First-principles data

| Compound | Symmetry | Method | Result |
|---|---|---|---|
| ZrVF6 | Fm-3m | DFT-LDA | Voigt–Reuss–Hill shear modulus 38.74 GPa; aggregate Young's modulus Y (VRH) 103.8 GPa; elastic constant C11 292.6 GPa; elastic constant C12 15.33 GPa; elastic constant C44 10.06 GPa; largest on-site spin moment 2.501 μB |
| zinc-blende MgS | - | DFT (PBEsol) | Voigt–Reuss–Hill shear modulus 18.12 GPa; aggregate Young's modulus Y (VRH) 49.25 GPa; elastic constant C11 70.97 GPa; elastic constant C12 51.86 GPa; elastic constant C44 27.77 GPa |
| FePtNi2 | Pmm2, no. 25 | SevenNet-0 (machine-learned potential) | Voigt–Reuss–Hill shear modulus 50.05 GPa; aggregate Young's modulus Y (VRH) 135.0 GPa; Hill-averaged Poisson ratio 0.349; longitudinal acoustic velocity (polycrystalline average) 4.165 km s⁻¹; v_t (polycrystal) 2.007 km s⁻¹; θ_D from elastic constants 290.9 K |
| ordered Hf0.25Zr0.75S2 | R-3m, no. 166 | MACE-MPA-0 (machine-learned potential) | Voigt–Reuss–Hill shear modulus 58.54 GPa; aggregate Young's modulus Y (VRH) 142.6 GPa; elastic constant C11 270.7 GPa; elastic constant C12 48.69 GPa; elastic constant C13 7.74 GPa; elastic constant C33 139.8 GPa |